DFT results

LaRuSi (P4/nmm), Sb substituting for Si, 1 in 8 / r2SCAN / lattice parameter a: 4.276 Å / c lattice constant: 7.225 Å / avg. dopant–NN distance (4 neighbors): 2.667 Å / volume change per atom: 1.922 %
(0001) β-Sn$_{3}$N$_{4}$ surface, 3.5 Å slab / PBE / electron affinity (EA): 4.91 eV
rhombohedral In$_{7}$Te$_{10}$ (R32), substitutional I impurity at the Te site (site 2 of 5), substituted fraction x = 1/20 / PBEsol / substitution energy E$_{sub}$: -0.07 eV
tetragonal PtCuAl$_{4}$ (I422), substitutional Cd impurity at the Al site, substituted fraction x = 1/16 / PBEsol (remark: doubtful: it includes the strain energy of another functional's geometry) / substitution energy E$_{sub}$: 0.65 eV
rhombohedral AlCu (R-3m) / PBE+D3 / mean density of states in a window of roughly ±0.4 eV centred on E$_{F}$: 0.315 states/eV per atom
hexagonal TaWN$_{2}$ (P-6m2) / PBEsol / mean density of states in a window of roughly ±0.2 eV centred on E$_{F}$: 0.413 states/eV per atom / ⟨v$_{F}$⟩: 5.642 10⁵ m/s
monoclinic ordered Hf$_{0.5}$Zr$_{0.5}$S$_{2}$ (C2/m) / PBE+D3(BJ) / hole eff. mass (directional harmonic avg.): 0.640 mₑ
tetragonal SrCdGeTe$_{4}$ (P-42m) / PET-OMat-S+D3(BJ) (machine-learned potential) / formation energy from the elements: -0.60 eV/atom